Calculated properties

r2SCAN+D3(BJ) gives FeTaNbS6 in P1 (remark: doubtful) a hole conductivity effective mass (directional harmonic mean) of 2.713 m₀. PBEsol+SOC predicts that LaCoPoO₆ in No. 149 (remark: doubtful) has a hole conductivity effective mass (directional harmonic mean) of 2.834 m₀. r2SCAN+D3(BJ) predicts that AlInGa₆Te₆S₂ in No. 8 has a hole conductivity effective mass (directional harmonic mean) of 0.313 m₀ and a mixing energy relative to InGa₃Te₃S and AlGa₃Te₃S in the P3m1 structure of -8.352 meV atom⁻¹. PBEsol+D3 predicts that BaLaNO in No. 160 has a hole conductivity effective mass (directional harmonic mean) of 1.106 m₀. DFT-r2SCAN predicts that CsSnFBr2 in P21/m (remark: doubtful) has a hole conductivity effective mass (directional harmonic mean) of 1.136 m₀. MN15-L predicts that NaLiB12C2 in Pm has a hole conductivity effective mass (directional harmonic mean) of 0.433 m₀. DFT-PBEsol gives YTaO₄ in No. 141 a hole conductivity effective mass (directional harmonic mean) of 5.214 m₀. DFT-r2SCAN predicts that Sc₃InCr₂O₁₂ in No. 38 (remark: doubtful) has a hole conductivity effective mass (directional harmonic mean) of 2.067 m₀. N12 predicts that CsLiHgSe₂ in No. 119 has a hole conductivity effective mass (directional harmonic mean) of 0.431 m₀, a modulus of rigidity (Hill average) of 12.56 GPa, a Young's modulus E in the Hill approximation of 31.55 GPa, a Poisson's ratio (Hill) of 0.256, a longitudinal sound speed in the polycrystalline material of 2.571 km/s and a transverse wave speed c_T in a polycrystalline solid of 1.472 km/s. revTPSS gives Cd₂BiSbO₆ in No. 146 a hole conductivity effective mass (directional harmonic mean) of 2.097 m₀. DFT-r2SCAN predicts that LaCrCl₆ in No. 225 has a hole conductivity effective mass (directional harmonic mean) of 3.350 m₀ and a largest atomic spin magnetic moment of 2.781 Bohr magnetons. DFT-PBEsol predicts that ThZr2O6 in C2/m (remark: doubtful) has a hole conductivity effective mass (directional harmonic mean) of 1.212 m₀. r2SCAN+rVV10 predicts that NiPtO₃ in No. 148 (remark: not the ground state) has a hole conductivity effective mass (directional harmonic mean) of 1.368 m₀ and a largest atomic spin magnetic moment of 1.632 Bohr magnetons. DFT-r2SCAN predicts that CuAgAl₂STe₃ in No. 1 has a hole conductivity effective mass (directional harmonic mean) of 0.370 m₀, a modulus of rigidity (Hill average) of 23.36 GPa, a Young's modulus E in the Hill approximation of 61.59 GPa, a mixing energy relative to Cu₂Al₂STe₃ and Ag₂Al₂STe₃ in the C2 structure of 8.143 meV atom⁻¹, a Poisson's ratio (Hill) of 0.318 and a longitudinal sound speed in the polycrystalline material of 4.171 km/s. MS0 predicts that CdBe₂SeS₂ in No. 9 has a hole conductivity effective mass (directional harmonic mean) of 1.008 m₀. DFT-PBEsol predicts that Ag₂Al₆As₃PTe₄ in No. 42 has a hole conductivity effective mass (directional harmonic mean) of 0.632 m₀ and a mixing energy relative to AgAl₃As₂Te₂ and AgAl₃P₂Te₂ in the P-4m2 structure of 0.707 meV atom⁻¹. rVV10 gives a 2D sheet of At₂Br in No. 5 (1L) a hole conductivity effective mass (directional harmonic mean) of 1.042 m₀. r2SCAN+D3(BJ) gives a 2D sheet of BiTeCl in No. 186 (3L) a hole conductivity effective mass (directional harmonic mean) of 1.546 m₀. optPBE-vdW gives YScTe3 in P21/m a hole conductivity effective mass (directional harmonic mean) of 0.382 m₀. vdW-DF2 gives Rb2Hg4ScAlTe8 in P222 a hole conductivity effective mass (directional harmonic mean) of 1.097 m₀ and a mixing energy relative to RbHg₂ScTe₄ and RbHg₂AlTe₄ in the I222 structure of 1.748 meV atom⁻¹. r2SCAN+D3(BJ) predicts that Ag₂HgGeS₃Te in No. 8 (remark: doubtful: the gap is so narrow that the bands may be inverted) has a hole conductivity effective mass (directional harmonic mean) of 0.689 m₀. DFT-r2SCAN gives Pb₃Sn₂SeTe₄ in No. 44 a hole conductivity effective mass (directional harmonic mean) of 0.091 m₀. r2SCAN+D3(BJ)-ATM gives Ag3AsS4 in I-42m (remark: doubtful) a hole conductivity effective mass (directional harmonic mean) of 0.906 m₀. DFT-HSE06 gives Cs₂CdGeS₂O₂ in No. 5 a hole conductivity effective mass (directional harmonic mean) of 1.391 m₀.